Simulation summary

According to r²SCAN, Pt substituting for Co in MnCoPdNi (P42/mmc) (1 in 8) has a substitution energy of -0.80 eV.
According to r²SCAN, the (100) surface of Sc2O (I41/amd) (10.9 Å film) has a work function of 2.62 eV.